Dy2O3 (space group Ia-3), Ru on Dy's site, on the 8a site with 6 O neighbours at a mean 2.28 Å by r2SCAN -> Bader charge on Ru for defect charge state q = -3 0.15 e